First-principles data

crystal  symmetry  case  theory  average volume per atom [Å^3/atom]
Ba$_3$O$_8$Sb$_2$  R$\bar{3}$m, #166  +1.2% biaxial strain parallel to (0001)  PET-OMat-S (machine-learned potential)  18.6
BiSbSc$_2$  P6$_3$/mmc, #194  under an applied pressure of 1.5 GPa  vdW-DF-cx  25.5
Au$_2$Cl$_6$Ra  Immm, #71  -  r²SCAN  28.6
MoTa$_2$  Fmmm, #69  -  r²SCAN  17.2
Y2Ti2GeSi  P4mm  -  r²SCAN  20.8
CoHfInZn  Imm2, #44  -  HSE  15.9
AlRu$_3$Ta  Cmcm, #63  -  HSE  14.3
Al$_3$RuSi$_2$Y$_3$  P$\bar{6}$2m, #189  -  r²SCAN  19.4